Computed values

Calculations on rhombohedral CaMgSe2 (R-3m) with PET-OMat-S+D3(BJ) (machine-learned potential) yield an enthalpy of formation of -1.7 eV/atom.
Calculations on trigonal ordered PbGe0.5Si0.5 (P3m1) with GGA-PBEsol yield an enthalpy of formation of 0.3 eV/atom.
With r2SCAN meta-GGA, we obtain for cubic ZrSi (Fm-3m) an enthalpy of formation of -0.8 eV/atom. Measurements on ZrSi (phase not stated) find a formation enthalpy of -35.4 kcal/mol (298 K).
Calculations on orthorhombic Ca2Cu2Sn (Cmmm) with HSE06 hybrid DFT yield an enthalpy of formation of -0.3 eV/atom.
Calculations on monoclinic ordered Cs2SiAs0.5P1.5 (Cm) with HSE06 hybrid DFT yield an enthalpy of formation of -0.5 eV/atom.
Calculations on tetragonal Rb2Cd2F4BrCl (I4mm) with r2SCAN+D4 yield an enthalpy of formation of -2.3 eV/atom.
Calculations on GaTaO4 (Cmmm) with RPA@r2SCAN yield an enthalpy of formation of -2.6 eV/atom.
With r2SCAN meta-GGA, we obtain for trigonal Hf2Ta3WC6 (P-3m1) an enthalpy of formation of -0.7 eV/atom.